Formula & Symmetry & System & Theory & Atomic volume [Å3/atom] \\
\hline
HfW2CN2 & P3m1 & at 12 GPa & GGA-PBEsol & 10.3 \\